Computed values

- tetragonal Mg2La4TlGaN2 (space group I4/mmm): DFT-r2SCAN (remark: doubtful: the cell and its end members may not have kept one structure) mixing energy relative to MgLa2TlN and MgLa2GaN in the P4/mmm structure 4.026 meV per atom